Within PBEsol+SOC, the (001) surface plane of SrAgCrTe₃ in P2₁/m (film thickness 9.4 Å) is found to have a largest atomic spin magnetic moment of 3.314 Bohr magnetons and a magnitude of the largest atomic orbital magnetic moment of 0.038 Bohr magnetons.
Ru₃NiAl₆ in Amm2 was studied in GGA-PBEsol (remark: without LO-TO splitting), where its maximum zone-center phonon frequency (no LO-TO splitting) equals 412 1/cm.